Calculated properties

* gas-phase reaction Si(CH₃)₂(OCH₃)₂ + CH₃OH → Si(CH₃)(OCH₃)₃ + CH₄: ωB97M-V//ωB97X-D3(BJ) enthalpy change of the reaction at 298 K -116.1 kJ/mol, Gibbs free energy of reaction at 100 °C and 1 bar -108.3 kJ/mol, Gibbs free energy of reaction at 200 °C and 1 bar -105.4 kJ/mol, Gibbs free energy of reaction at 300 °C and 1 bar -102.3 kJ/mol, Gibbs free energy of reaction at 400 °C and 1 bar -98.9 kJ/mol
* rutile SnO₂, iridium substitutional on tin, charge +2, spin 1/2, about D2h symmetry, nucleus: Ir with 6 O at 1.87 to 1.95 Å, part of the defect and with the most spin: HSE06 (remark: transition-metal guests' couplings missed their lab check; much of the isotropic part may be the PAW potential's error; the PAW potential made test molecules' isotropic parts too large; the orbital term is left out, and may be large; the isotropic part lacks core polarization; in a test radical the isotropic part was over 25% off the all-electron value) iridium-193 hyperfine tensor eigenvalue closest to zero -66.8 MHz, iridium-193 hyperfine tensor eigenvalue with the second-largest absolute value -71.3 MHz, principal value of A(¹⁹³Ir) with the largest magnitude -126 MHz
* hexagonal ZrB₂ (P6/mmm, hexagonal), gold diffusion via vacancies, substitutional on the Zr site, paired with V_Zr: r²SCAN (remark: this method missed its lab check; may not be converged with the cell's size) activation energy of diffusion at a fixed vacancy concentration 4.12 eV
* extra Au atom in fluorosilicate glass (SiOF) with 7% F, average of the lowest-energy sites of the cells: HSE06 on r²SCAN geometries (remark: not checked against measurements; the glass is a bond-switching model; charge or spin leaves the guest in some cells; an electronic state is unsure; this method may prefer other sites; inside a band) (2+/3+) level relative to the valence band maximum -1.28 eV
* non-crystalline In-Ga oxide of metal composition In:Ga = 1:5, O atom (bonded to 3 Ga; 2.79 Å from the defect) at interstitial H (charge -1; as a hydroxyl; nearest metals Ga at 2.4 Å, Ga at 2.5 Å, In at 2.6 Å, Ga at 3.0 Å and Ga at 3.1 Å): HSE06 on r²SCAN geometries (remark: such values missed their lab check; a learned potential made the glass; metals trap two of the electrons, and in HSE06 such forms are almost never as stable as charge +1) ¹⁷O quadrupole coupling C_Q (eQV_zz/h) 6.26 MHz
* wurtzite AlN (P6₃mc, hexagonal), pair made of a germanium substitutional on aluminum and a magnesium substitutional on aluminum, charge -1, spin 1/2, about C1 symmetry, nucleus: Al with 4 N at 1.84 to 1.90 Å, 3.22 Å from the atom with the most spin: PBEsol on HSE06 geometries (remark: this charge is never the stable one; the isotropic part lacks core polarization) isotropic ²⁷Al HFCC 23.2 MHz, ²⁷Al anisotropic hyperfine constant b (A∥ = a + 2b) 1.81 MHz
* alpha-Al₂O₃ (R3̄c, rhombohedral), pair made of a carbon substitutional on aluminum and a carbon substitutional on oxygen, charge 0, spin 1/2, about C1 symmetry, nucleus: O with 1 C at 1.37 Å and 3 Al at 2.00 to 2.16 Å, 2.36 Å from the atom with the most spin: r²SCAN on HSE06 geometries oxygen-17 quadrupole coupling constant (QCC) -8.62 MHz, Voronoi spin population of the atom 0.030 electrons
* H₂* → 2 H* on the (101̄2) facet of TaSi₂, Si-terminated and precovered with 5.2 Cl per nm², surface cell area 1.53 nm²: RPBE//rev-vdW-DF2 transition-state energy relative to the adsorbed reactant 0.22 eV, transition-state energy relative to the separately adsorbed products 0.63 eV, TS energy vs. gas-phase reactant 0.23 eV
* parallel bilayer of Bi2Te3 with its upper layer shifted 5/12 of the cell's long diagonal from AbCaB BcAbC stacking, sites lettered from the bottom, anions in capitals, AbCaB CaBcA is at 1/3: r²SCAN+rVV10 (remark: not checked against measurements) energy relative to AbCaB CaBcA stacking 22.17 meV per unit cell, interlayer separation measured between the facing planes of atoms 3.140 Å
* tungsten interstitial in amorphous SiO₂, 0 charge state, average over supercells: HSE06 on r²SCAN geometries (remark: not checked against measurements; a learned potential made the glass; an electronic state is unsure; a lower path may be missing) Em (10 Å, from lowest-energy site) 3.01 eV
* MgO (Fm-3m), Ni on Mg's site, net spin 2 μB at charge 0 and 1 μB at charge -1: HSE06 (remark: such values missed their lab check) free-to-bound emission linewidth at 0 K (hole capture in charge state -1) 0.73 eV
* O-deficient site (V_O) with added H close to the a-La₂O₃/a-SiO₂ interface, d_int = 3.1 Å (in a-La₂O₃, from interface #1): r²SCAN (remark: one site in one model; not checked against measurements) binding energy with respect to atomic H (positive = exothermic binding), q = +1 → +1 3.47 eV, binding energy with respect to atomic H (positive = exothermic binding), q = 0 → 0 3.47 eV
* α-cristobalite SiO₂(101) with 4.9 single Si-OH groups per nm², reaction O-W(NtBu)2(NMe2)* + OH → O-W(NtBu)2(OH)* + NMe2 (ligand's substitution by a radical; following O-H* + W(NtBu)2(NMe2)2 → O-W(NtBu)2(NMe2)* + HNMe2; the grafted W is bonded to one O of the surface), 1.63 nm² surface cell: rev-vdW-DF2//r²SCAN+rVV10 (remark: not checked against measurements; depends on whether the radical takes a hydrogen bond) transition state energy with respect to the isolated reactants -1.43 eV, reverse reaction barrier relative to the adsorbed product state 0.34 eV
* a-InGaZnO (In:Ga:Zn = 2:3:1), O atom (bonded to 2 Ga; 3.48 Å from the defect) at interstitial H (charge -1; as a hydroxyl; nearest metals Ga at 2.4 Å, Ga at 2.8 Å, Zn at 2.8 Å, In at 2.9 Å and In at 3.1 Å): LAK on r²SCAN geometries (remark: such values missed their lab check; a learned potential made the glass; it may ionize in a larger cell; metals trap two of the electrons, and in HSE06 such forms are almost never as stable as charge +1; includes a lasting rearrangement of the glass; the sign means little, as η is near 1) ¹⁷O quadrupole coupling C_Q (eQV_zz/h) 4.18 MHz
* bare Al(111) slab, Co atom (in C12H10Co2O6; bonded to 5 C and Co, and to Al of the surface; one of 2 alike) of reacted dicobalt hexacarbonyl tert-butylacetylene (rearranged), surface concentration Γ = 0.91 nm⁻²: r²SCAN+rVV10 (remark: other products may be lower) length of the shortest cobalt–carbon bond 1.74 Å, longest Co-C bond distance 1.99 Å, bond length d(Co-Co) 2.40 Å, adsorbate–substrate bond distance d(Co–Al) 2.46 Å, perpendicular height above the outermost heavy atom of the adsorbate-free substrate 3.7 Å
* diamond-cubic Ge (Fd3̄m, cubic), pair made of substitutional sulfur and a germanium vacancy, at the measured lattice, charge +1, spin 1/2, about Cs symmetry, nucleus: S with 3 Ge at 2.41 Å, part of the defect, 3.95 Å from the atom with the most spin: r²SCAN on HSE06 geometries (remark: probably depends on the cell's size; sensitive to the k-mesh) e²Qq/h of ³³S 21.5 MHz, Voronoi spin population of the atom 0.005 electrons
* bare (0001) β-Si₃N₄, F atom (in BF2; bonded to B, and to Si of the surface) of reacted BF3 (split into BF2 (on N and Si) and F (on Si)), surface concentration Γ = 0.67 nm⁻²: r²SCAN ΔSCF on r²SCAN+rVV10 geometries (remark: not checked against measurements; the surface is metastable, as it has a lower form; other products may be lower) F 1s XPS chemical shift referenced to the F atom bonded to B in the free BF₃ molecule -0.06 eV, F 1s BE shift, initial-state part (reference: F bonded to B in gas-phase BF₃) 2.47 eV, core-hole screening part of the F 1s CLS relative to F bonded to B in an isolated BF₃ molecule -2.53 eV
* the reaction Ir(hfac)(CO)2(g) + chd(g) → Ir(s) + 7/6 C6H6(g) + 2 CF3CHO(g) + 2 CO(g), chd: 1,3-cyclohexadiene, hfac: hexafluoroacetylacetonate: ωB97M-V with measured sublimation enthalpies (remark: this method missed its lab check) ΔH_rxn(298 K) 0.94 eV
* hexagonal SiC (4H, P6₃mc) with 1.3×10²¹ Be atoms/cm³ occupying 2.78% of the Si positions, periodically repeated neutral dopants, h site coordinated by 4 C, r2SCAN lattice constants of the pristine host, site symmetry 3m, no SOC: r²SCAN (remark: not checked against measurements; another form is close in energy, and other methods may prefer it) valence band maximum minus Fermi energy for the pristine crystal with an equal number of holes in the rigid-band picture 0.310 eV, rigid-band density of states at the Fermi level of the undoped host at the same hole concentration 1.4e+22 per eV per cm³
* hydroxylated monoclinic ZrO2(-111), with 4.5 bridging OH per nm², reaction O-H* + HfCp(NMe2)3 → O-Hf(C5H5)(NMe2)2* + HNMe2 (first ligand exchange), 1.33 nm² cell: rev-vdW-DF2//r²SCAN+rVV10 (remark: not checked against measurements) final-state energy with the by-product desorbed, referenced to the isolated reactants -1.82 eV, reaction energy from separated reactants to separated products at the most favorable site found -1.87 eV, energy of reaction with all products still adsorbed, relative to the isolated reactants -2.06 eV, desorption energy of the gas-phase product 0.24 eV
* wurtzite ZnO, pair made of a copper substitutional on zinc and a lithium interstitial defect, charge 0, atom: O with 1 Cu at 1.85 Å, 3 Zn at 1.99 to 2.02 Å and 1 Li at 2.17 Å, 1.8 Å from the defect: HSE06 ΔSCF on r²SCAN geometries (remark: such values missed their lab check) binding-energy shift of the O 1s photoemission peak from its position in the defect-free material 0.30 eV
* gaseous Al(nBu)Cl2, name: butyldichloroaluminium: G0W0@ωB97X-D3(BJ)//ωB97X-D3(BJ) binding energy of the occupied level numbered 1 from the HOMO, degenerate sets counted once 10.5 eV
* reaction Al(acac)Cl2* → Al(acac)Cl* + Cl* on Al-terminated NiAl(100), acac: acetylacetonate: r²SCAN+rVV10//rev-vdW-DF2 (remark: the same calculation in rev-vdW-DF2 missed its lab check) TS energy vs. gas-phase reactant -3.76 eV
* cubic RuAl (Pm3̄m, cubic), osmium substitutional on ruthenium: optB86b-vdW on r²SCAN geometries (remark: not checked against measurements) Os impurity formation energy, referenced to bulk Os and bulk Ru 0.53 eV
* B₂H₆ on clean GaN(101̄0), undissociated, 1.01 molecules/nm²: r²SCAN+rVV10 (remark: at best metastable, as a reacted form is lower in r2SCAN+rVV10) min. d(H–Ga), adsorbate H to surface Ga 2.09 Å, largest change in boron-hydrogen bond length on adsorption 0.022 Å
* cubic Au (Fm3̄m, cubic), Fe replacing Au at the peak of the γ-surface path for a 1/6[112̄] displacement on (111): r²SCAN m_Fe at the fault-plane nearest site 3.30 Bohr magnetons, local magnetic moment on Fe in the bulk-like region away from the fault 3.28 Bohr magnetons
* [AsO(C₂H₃O₂)(OH)]− in water, trigonal pyramidal, singlet, ligand bound by 1 carboxyl O; ligand, in any protonation state: acetate: ωB97M-V/SMD//B3LYP-D4 with no outer waters ε_HOMO -9.068 eV, orbital energy of the possibly diffuse LUMO 1.202 eV, solvation energy from a continuum solvent model -284.2 kJ/mol, electric dipole moment μ (centre-of-mass origin) 5.59 D
* cubic ordered In₀.₂₅Al₀.₇₅As (P4̄3m, cubic), cobalt substitutional on indium, ordered phase of the alloy: r²SCAN unpaired-electron count n_unp at a net charge of +1 1, unpaired-electron count n_unp at a net charge of -1 3, local magnetic moment on the Co atom in charge state +1, within its PAW sphere 1.46 Bohr magnetons, local magnetic moment on the Co atom in charge state -1, within its PAW sphere 2.29 Bohr magnetons
* N vacancy close to the GaN(0001)/HfO₂ interface, in GaN, 4.1 Å from interface 1 (GaN (0001), Ga face, against HfO₂), 4 Ga neighbours: HSE06 (remark: one site in one model; this method missed its lab check) defect effective U parameter centered on charge state +2 -0.14 eV, defect effective U parameter centered on charge state +1 2.54 eV, defect effective U parameter centered on charge state 0 0.00 eV
* non-crystalline In-Ga oxide of metal composition In:Ga = 1:2, O atom (bonded to 1 In and 2 Ga; 2.52 Å from the defect) at interstitial H (charge -1; as H on metal; nearest metals Ga at 1.7 Å, Ga at 1.9 Å, In at 3.3 Å, Ga at 3.4 Å and Ga at 3.4 Å): r²SCAN (remark: such values missed their lab check; a learned potential made the glass; usually not the lowest form at this charge) ¹⁷O quadrupole coupling C_Q (eQV_zz/h) 5.82 MHz, asymmetry parameter of the nuclear quadrupole interaction 0.21
* cubic diamond (C), substitutional vanadium, charge 0, spin 1/2, about D2d symmetry, nucleus: V with 12 C at 1.81 to 2.58 Å, part of the defect and with the most spin: r²SCAN on HSE06 geometries (remark: transition-metal guests' couplings missed their lab check; the orbital term is left out, and may be large) dipolar ⁵¹V hyperfine coupling T (A∥ = a_iso + 2T) -78.4 MHz
* H interstitial in amorphous Ga-Zn-O (Ga:Zn = 1:5), number of atoms: 150, sample index: 2: DD-PBE0 (remark: a learned potential made the glass; not checked against measurements) thermodynamic transition level (+1/-1) below EC (most favorable site per charge state, only hydride configurations at q = -1) -0.08 eV, depth of the thermodynamic transition level ε(+1/-1) below the CBM, using the most stable site for each charge -0.08 eV